Formula & Method & Remark & Result \\
\hline
Mo(cyclo[CCHCHCHCHCH]) adsorbed at the (321) face of Mo & rev-vdW-DF2 & - & shortest Mo-Mo bond length at the adsorbate/surface interface 2.44 Å; shortest adsorbate-to-substrate C–Mo bond distance 2.17 Å; intramolecular Mo–C bond length of the adsorbed species 2.20 Å; max. C-C bond length (adsorbate) 1.47 Å \\
MoO(HCl)N adsorbed on Mo/N-terminated β-Mo2N(001) & rev-vdW-DF2 & some starts fell apart, so it may be short-lived & shortest Mo-Mo bond length at the adsorbate/surface interface 2.56 Å; shortest adsorbate-to-substrate N–Mo bond distance 2.10 Å; shortest adsorbate-to-substrate O–Mo bond distance 2.03 Å; intramolecular Mo–Cl bond length of the adsorbed species 2.49 Å; intramolecular Cl–H bond length of the adsorbed species 1.34 Å; intramolecular Mo–N bond length of the adsorbed species 1.81 Å \\